Simulation summary

Formula; Case; Method; Remark; O 1s XPS binding energy shift (initial-state approximation) referenced to the mean of all O sites in the defect-free film [eV]; Initial-state contribution to the O 1s binding energy shift, referenced to the same atom with no defect present [eV]
amorphous multicomponent oxide with In, Ga and Zn cations in a mole ratio of 2:1:3; "O atom (bonded to 1 In and 2 Ga; 3.11 Å from the defect) at interstitial H (charge +1; as a hydroxyl; nearest metals Ga at 2.4 Å, Zn at 2.6 Å, Zn at 2.7 Å, In at 2.7 Å and Ga at 3.0 Å)"; r2SCAN; "not checked against measurements; a learned potential made the glass; without the cell's charged background, about 0.2 eV higher per unit of positive charge; with the core hole its sign may differ"; 0.25; 0.15